According to BEEF-vdW, Ga4NP2As (Cm, monoclinic) (+2.4% (001) biaxial strain) (remark: without LO-TO splitting) has a maximum zone-center phonon frequency (no LO-TO splitting) of 508 cm⁻¹.
At the MACE-MPA-0 (machine-learned potential) level, HfV2Rh9 (P-3m1, trigonal) (remark: without LO-TO splitting) shows a maximum zone-center phonon frequency (no LO-TO splitting) of 234 cm⁻¹.
According to DFT-PBEsol, In4SnO8 (C2/m) (-0.8% uniaxial strain along [001]) (remark: without LO-TO splitting) has a maximum zone-center phonon frequency (no LO-TO splitting) of 690 cm⁻¹.
At the PBEsol+D3(BJ) level, H5NBr2 (Imm2, orthorhombic) (lattice fixed to that of H5NCl2) (remark: without LO-TO splitting) shows a maximum zone-center phonon frequency (no LO-TO splitting) of 3108 cm⁻¹.
According to DFT-PBEsol, Cs2Mg2AsSb (P4mm) (remark: without LO-TO splitting) has a maximum zone-center phonon frequency (no LO-TO splitting) of 267 cm⁻¹.
According to DFT-PBEsol, K2LiScI2Br4 (I4/m, tetragonal) (-0.75% (110) biaxial strain) (remark: without LO-TO splitting) has a maximum zone-center phonon frequency (no LO-TO splitting) of 264 cm⁻¹.
According to PET-OMat-S (machine-learned potential), ordered In0.8Al0.2N (R3m, rhombohedral) (-1.5% uniaxial deformation along [1-100]) (remark: without LO-TO splitting) has a maximum zone-center phonon frequency (no LO-TO splitting) of 720 cm⁻¹.
According to HSE06+D3(BJ), TeSe3O8 (Ama2, orthorhombic) (uniaxially strained by -3% along [010], zero transverse strain) (remark: without LO-TO splitting) has a maximum zone-center phonon frequency (no LO-TO splitting) of 940 cm⁻¹.
At the DFT-r2SCAN level, silver aluminium telluride (Pmn21, orthorhombic) (remark: without LO-TO splitting) shows a maximum zone-center phonon frequency (no LO-TO splitting) of 359 cm⁻¹.
According to DFT-r2SCAN, Ni5Al (Cmmm) (-3% uniaxial strain along [001]) (remark: without LO-TO splitting) has a maximum zone-center phonon frequency (no LO-TO splitting) of 353 cm⁻¹.
According to DFT-HSE06, CaIr2SiGe (I4mm, tetragonal) (+2% biaxial (100) strain at constant perpendicular cell length) (remark: without LO-TO splitting) has a maximum zone-center phonon frequency (no LO-TO splitting) of 383 cm⁻¹.
At the HISS level, C15 TaV2 (Fd-3m, cubic) (-3% uniaxial deformation along [110]) (remark: without LO-TO splitting) shows a maximum zone-center phonon frequency (no LO-TO splitting) of 314 cm⁻¹.
According to rVV10, TiReSSe3 (P3m1, trigonal) (remark: without LO-TO splitting) has a maximum zone-center phonon frequency (no LO-TO splitting) of 303 cm⁻¹.
At the r²SCAN+D3(BJ)-ATM level, magnesium antimonate (P-31m, trigonal) (remark: without LO-TO splitting) shows a maximum zone-center phonon frequency (no LO-TO splitting) of 666 cm⁻¹.
According to DFT-PBEsol, Cs2AuBr (R3m, rhombohedral) (remark: without LO-TO splitting) has a maximum zone-center phonon frequency (no LO-TO splitting) of 79 cm⁻¹.
At the DFT-HSE06 level, full-Heusler MnRh2Ti (remark: without LO-TO splitting) shows a maximum zone-center phonon frequency (no LO-TO splitting) of 251 cm⁻¹.
At the PET-OMat-S (machine-learned potential) level, TiRhAl2 (P4mm, tetragonal) (remark: without LO-TO splitting) shows a maximum zone-center phonon frequency (no LO-TO splitting) of 337 cm⁻¹.
At the DFT-r2SCAN level, GaGePb (R-3m, rhombohedral) (remark: without LO-TO splitting) shows a maximum zone-center phonon frequency (no LO-TO splitting) of 260 cm⁻¹.
According to PET-OMAD-S (machine-learned potential), Cd5SeTe4 (I-4) (remark: without LO-TO splitting) has a maximum zone-center phonon frequency (no LO-TO splitting) of 174 cm⁻¹.
According to DFT-r2SCAN, ordered Y3ZnAl0.5In1.5 (I4mm, tetragonal) (remark: without LO-TO splitting) has a maximum zone-center phonon frequency (no LO-TO splitting) of 230 cm⁻¹.
According to PET-OMAD-S (machine-learned potential), ZrCu2In (Fm-3m) (at 6 GPa) (remark: without LO-TO splitting) has a maximum zone-center phonon frequency (no LO-TO splitting) of 210 cm⁻¹.
At the PET-OMAD-S (machine-learned potential) level, ScTiCu4ZnAl (P4/mmm, tetragonal) (remark: without LO-TO splitting) shows a maximum zone-center phonon frequency (no LO-TO splitting) of 312 cm⁻¹.
According to DFT-PBEsol, ordered In0.5Al0.25Ga0.25Te (P1, triclinic) (remark: without LO-TO splitting) has a maximum zone-center phonon frequency (no LO-TO splitting) of 315 cm⁻¹.
According to DFT-r2SCAN, ordered Ba0.2Ca0.8O (C2/m, monoclinic) (remark: without LO-TO splitting) has a maximum zone-center phonon frequency (no LO-TO splitting) of 481 cm⁻¹.